When Mg2PbGeP2As2 (C2) is calculated with r2SCAN meta-GGA (remark: doubtful), the electron band mass is 0.11 m_0.

We ran r2SCAN meta-GGA on monoclinic C2MgN2S2 (No. 14) and found that its electron band mass is 1.18 m_0.

We ran r2SCAN meta-GGA on monoclinic Ca6O2Se3 (No. 12) (remark: doubtful: the gap is so narrow that the bands may be inverted) and found that its electron band mass is 0.78 m_0.

When orthorhombic ordered Mg0.5Cd0.25Zn0.25Se (No. 25) is calculated with DFT-LDA, the electron band mass is 0.13 m_0.

When cubic ordered Zn2Si0.5Ge0.5O4 (No. 216) is calculated with DFT (PBEsol), the electron band mass is 0.26 m_0.

We ran r2SCAN+D3(BJ) on hexagonal ordered In0.25Al0.75S (No. 186) and found that its electron band mass is 0.59 m_0.

We ran HSEsol on MgTaRuIr (F-43m) and found that its electron band mass is 0.11 m_0.

When orthorhombic AsCaCdPSr (No. 36) is calculated with SOGGA, the electron band mass is 0.34 m_0.

When tetragonal ordered AlAs0.25Sb0.75 (No. 121) is calculated with r2SCAN meta-GGA, the electron band mass is 0.25 m_0.

When monoclinic Ag3AuCsP2Rb (No. 8) is calculated with TM (remark: doubtful), the electron band mass is 0.24 m_0.

When orthorhombic CsCuMgSe2 (No. 67) is calculated with MS-B86bl (remark: doubtful), the electron band mass is 0.44 m_0.

When MgCoMn3O8 (P63mc) is calculated with PBEsol+SOC (remark: not the ground state; doubtful: the gap is so narrow that the bands may be inverted), the electron band mass is 3.15 m_0.

When trigonal S4Se6Sn3Ti2 (No. 156) is calculated with HSE06+D3(BJ) (remark: doubtful), the electron band mass is 0.60 m_0.

When tetragonal MgS5Sr4 (No. 139) is calculated with WC, the electron band mass is 0.40 m_0.

We ran DFT (PBEsol) on RbAgS (P63/mmc) (remark: doubtful: the gap is so narrow that the bands may be inverted) and found that its electron band mass is 0.07 m_0.

We ran BEEF-vdW on SrLaAgSe3 (Cmcm) and found that its electron band mass is 1.27 m_0.

When SrAlGaPo4 (I222) is calculated with r2SCAN meta-GGA, the electron band mass is 0.22 m_0.

When trigonal B6Ga2N5P3 (No. 156) is calculated with HSE06 hybrid DFT (remark: doubtful), the electron band mass is 0.43 m_0.

We ran MS-PBEl on KAlSe2 (I-42d) and found that its electron band mass is 0.30 m_0.

We ran HISS on monoclinic CuInMgTe3 (No. 8) and found that its electron band mass is 0.15 m_0.

We ran TASK on cubic O8SiSn6 (No. 216) and found that its electron band mass is 0.49 m_0.

We ran r2SCAN+D3(BJ)-ATM on rhombohedral BaS3Sn (No. 167) and found that its electron band mass is 1.44 m_0.

When trigonal InNa2S4Sc (No. 164) is calculated with DFT (PBEsol), the electron band mass is 0.64 m_0.

We ran r2SCAN-L on monoclinic Al3As2Cd3SbSe3 (No. 8) and found that its electron band mass is 0.11 m_0.

We ran r2SCAN meta-GGA on Fr2GeCl4 (I4/mmm) and found that its electron band mass is 0.28 m_0.

We ran r2SCAN meta-GGA on orthorhombic Hg2InRbSe4 (No. 23) and found that its electron band mass is 0.28 m_0.

We ran r2SCAN meta-GGA on CaIn2TiO6 (R3) and found that its electron band mass is 0.46 m_0.

When orthorhombic ordered Cd0.5Hg0.25Mg0.25Te (No. 25) is calculated with r2SCAN meta-GGA, the electron band mass is 0.10 m_0.

When tetragonal Cd2Se2TeZn (No. 119) is calculated with LMBJ, the electron band mass is 0.16 m_0.

We ran PBEsol+D3(BJ) on rhombohedral AsF6Na (No. 148) and found that its electron band mass is 1.01 m_0.

When monoclinic ordered PbCdSe0.5Te1.5 (No. 6) is calculated with r2SCAN meta-GGA, the electron band mass is 0.15 m_0.

When trigonal CoCs2FS2 (No. 164) is calculated with DFT (PBEsol), the electron band mass is 0.93 m_0.